DFT results

Calculations on the point defect Cd_{Al} (6-fold site) in CaY2Cu2Al7 (R-3m, no. 166) (1 in 28) with MACE-MPA-0 (machine-learned potential) yield an energy of substitution of 0.50 eV.